First-principles data

At the DFT-PBEsol level, the band of the Si-O stretch of OH bonded to Hf and Si (one mode per cell) at the reacting site after the step O-HfI3* + NH3 → O-HfI2(NH2)* + HI (earlier: HfI4 binds at O-H and loses I as HI) on alpha-cristobalite SiO2 (101) surface carrying 4.9 × 10¹⁴ single silanols/cm² (1.6 nm² surface cell) (remark: not checked against measurements; another conformer than in r2SCAN+rVV10; the product may have lower forms; rough, from few k-points) shows a per-cell infrared absorption intensity summed over x and y in the surface plane of 210 km/mol.

According to rev-vdW-DF2, the band of the bend of SiH bonded to B and two Si (mixed with the wag of BH2 bonded to two Si; the lower in wavenumber of 2 such; one mode per cell) at the reacting site after the step BH3(g) + H* → BH2* + H2(g) (at a surface Si atom) on (2×1) phase of H-covered Si(001) (2.4 nm² surface cell) (remark: not checked against measurements; other bonds also changed, which the equation doesn't show; the product may have lower forms) has an absolute IR intensity A per cell (E-field perpendicular to the surface) of 0.5 km/mol.